DFT results

Q: What does r²SCAN+rVV10 give for the reaction Si-OH + H2 → Si-H + H2O of one molecule with one Si-OH bond in amorphous SiO2 with one OH group to six Si (modelled as Si36O75H6) (at one 1.62 Å bond picked as typical, with the attacked Si bonded to 4 O, and the leaving O to 1 H and 1 Si at an angle of 116° to the bond) (remark: barely checked against measurements; the glass is a bond-switching model; probably about 0.2 eV too low, to judge by coupled cluster on molecules)?
A: The E(TS) − E(free molecule) − E(empty glass) is 2.26 eV and the activation energy relative to the molecule's lowest-energy state next to the bond is 2.14 eV.

Task: estimate the transition-state theory on optB88-vdW//r²SCAN+rVV10 result for the reaction O-[C5H13O2Si]* + HfI4 → O-HfI3* + [C5H13O2Si]I at a full inhibitor layer of trimethoxy(propyl)silane (bound by Si(nPr)(OMe)3 + H* → SiC5H13O2* + CH4O; 2.8 per nm²), less one molecule per cell, on a-SiO$_{2}$ with a surface OH coverage of 4.1 per nm² (1.45 nm² supercell, gas pressure 10 Pa) (remark: not checked against measurements; one patch of a glass that a learned potential made; the slab has a lower form; with estimated vibrations).
Answer: log10(net TOF / s⁻¹) at 150 °C, without competing reactions -12.0, log10(net TOF / s⁻¹) at 250 °C, without competing reactions -7.5 and log10(net TOF / s⁻¹) at 350 °C, without competing reactions -6.3

Task: estimate the r²SCAN+rVV10 result for CO adsorbed on hydroxylated rutile SnO2(110), with 4.7 terminal OH and 4.7 bridging OH per nm² (coverage 0.78 per nm², intact).
Answer: minimum nonbonded C(ads)···H(surf) distance 2.18 Å and largest Δr(C–O) upon adsorption -0.001 Å

Task: estimate the r²SCAN ΔSCF on r²SCAN+rVV10 geometries result for a C atom (bonded to H, 2 C and Co, and to Mo of the surface) of intact adsorbed CoCp2 on clean Mo(110) surface (surface coverage 0.89 nm⁻²) (remark: not checked against measurements; partly dissociated, with a bond stretched by over 18%).
Answer: C 1s binding energy shift relative to C bonded to 4 H in gas-phase CH$_{4}$, with the work function of the adsorbate-free surface added -1.71 eV, C 1s BE shift due to initial-state effects, relative to C with bonds to 4 H in CH$_{4}$ vapor, with the adsorbate-free surface's WF added 2.73 eV and screening contribution ΔE$_{scr}$ to the C 1s XPS shift from C with 4 H nearest neighbours in CH$_{4}$ vapour, after adding the surface's pre-adsorption work function -4.44 eV